Computed values

| Crystal | Method | Remark | Computed E<sub>g</sub> (insulator) [eV] |
|---|---|---|---|
| Sc<sub>0.6</sub>Ti<sub>0.4</sub>O<sub>1.7</sub> deposited on 4H-SiC | dielectric-dependent PBE0 | a learned potential made the glass | 5.231 |